Simulation summary

| Crystal | Case | Theory | Remark | Core-level I 3d5/2 binding-energy shift (relative to I bonded to Si in gaseous SiH2I2) [eV] | Initial-state part of the I 3d5/2 shift (relative to I bonded to Si in gaseous SiH2I2) [eV] | Final-state (screening) part of the I 3d5/2 shift (relative to I bonded to Si in gaseous SiH2I2) [eV] |
|---|---|---|---|---|---|---|
| bare GaAs(110) | I atom (in H2ISi; bonded to Si) of reacted SiH2I2 (split into H2ISi (on As) and I (on Ga)), coverage 0.74 per nm² | r2SCAN ΔSCF on r2SCAN+rVV10 geometries | not checked against measurements; other products may be lower | -1.17 | 0.81 | -1.98 |